Simulation summary

| compound | space group | system | method | remark | result |
|---|---|---|---|---|---|
| tetragonal Al2PbS4 | #97 | - | DFT-r2SCAN | - | hole effective mass (harmonic mean over directions) 1.169 m₀ |
| rhombohedral HfAg2Cl6 | #148 | - | DFT-PBEsol | - | Voigt–Reuss–Hill shear modulus 6.25 GPa; polycrystalline Young's modulus (Hill) 16.44 GPa; elastic stiffness coefficient c11 20.53 GPa; elastic stiffness coefficient c12 11.21 GPa; elastic stiffness coefficient c13 9.77 GPa |
| tetragonal ZrHfN2O | #107 | +1.5% uniaxial strain along [110], other dimensions held | BEEF-vdW | - | calculated band gap Eg 1.76 eV |
| tetragonal KCsSe | #131 | - | DFT-PBEsol | - | calculated lowest direct bandgap 1.774 eV |
| orthorhombic GaLuTe3 | #36 | - | rVV10 | - | average volume per atom 33.9 Å³/atom |
| Y2PtAu | Amm2 | on the lattice of Y2PtCu | DFT (LDA) | - | density of electronic states g(E) within roughly 0.2 eV on either side of the Fermi level 0.601 states/eV per atom; ⟨vF⟩ 4.554 10⁵ m/s |
| Ru2Cu2Zn3Cd | Fmmm | +1% biaxial strain in the (001) plane | DFT-r2SCAN | - | cell length a 6.846 Å; lattice constant b 7.982 Å; unit cell dimension c 8.120 Å; density ρ 9.548 g/cm^3; average nearest-neighbor distance 2.629 Å; shortest Zn–neighbor distance in the first coordination shell 2.629 Å |
| monoclinic Ir3Ru2NiSc6 | #12 | +2% uniaxial strain along [010] | DFT-HSE06 | - | average volume per atom 16.4 Å³/atom |
| monoclinic ZrHf3Sc | #8 | - | DFT-r2SCAN | - | enthalpy of formation 0.08 eV atom⁻¹ |
| TlGa3O4Cl4 | Fmm2 | - | rVV10 | - | enthalpy of formation -1.40 eV atom⁻¹ |
| rhombohedral TiSiC2 | #160 | - | HISS | - | average volume per atom 11.5 Å³/atom |
| cubic Zn2AgCu | #225 | - | DFT-HSE06 | - | enthalpy of formation -0.06 eV atom⁻¹ |
| MoSi2-type AlAu2 | - | - | DFT-PBEsol | - | density of electronic states g(E) within roughly 0.2 eV on either side of the Fermi level 0.238 states/eV per atom; ⟨vF⟩ 11.50 10⁵ m/s |
| trigonal Zn3Cd3S5Se | #156 | - | PET-OMAD-S (machine-learned potential) | - | Voigt–Reuss–Hill shear modulus 22.34 GPa; polycrystalline Young's modulus (Hill) 60.08 GPa; elastic stiffness coefficient c11 92.76 GPa; elastic stiffness coefficient c12 50.40 GPa; elastic stiffness coefficient c13 44.05 GPa; elastic stiffness coefficient c33 118.0 GPa |
| orthorhombic InSc2YN4 | #47 | - | DFT-PBEsol | doubtful | average high-frequency dielectric constant 10.64; directionally averaged long-wavelength refractive index 3.262 |
| BaVNiSb2 | I-4m2 | - | vdW-DF | - | net spin moment 0.25 μB per atom |
| hexagonal LiCsS | #187 | - | RPA@r2SCAN | - | enthalpy of formation -1.41 eV atom⁻¹ |
| orthorhombic ZnPt2YSr | #22 | - | DFT-PBEsol | - | average volume per atom 22.3 Å³/atom |
| orthorhombic WSi3C4 | #38 | -3% biaxial strain in the (001) plane | DFT-HSE06 | - | average volume per atom 10.6 Å³/atom |
| monoclinic SnCuLaS3 | #11 | -1% biaxial strain in the (001) plane | vdW-DF3-opt1 | - | calculated band gap Eg 1.25 eV |
| tetragonal Au2Ni4MnMgN2 | #139 | - | optPBE-vdW | not the ground state | B0 165 GPa |
| Cs2SiP2 | Ibam | - | DFT-PBEsol | - | calculated lowest direct bandgap 1.588 eV |
| orthorhombic AlBAsSb | #25 | -1% biaxial strain in the (001) plane | DFT-PBEsol | - | lowest optical-branch frequency at the BZ center (negative for an imaginary mode) 63.89 cm-1; directionally averaged lattice thermal conductivity κL at room temperature 40.00 W/m·K; isotropic average of the lattice thermal conductivity tensor at room temperature in the absence of isotopic disorder 41.02 W/m·K |
| CaAg2SiS4 | I222 | - | DFT-PBEsol | - | average volume per atom 20.4 Å³/atom |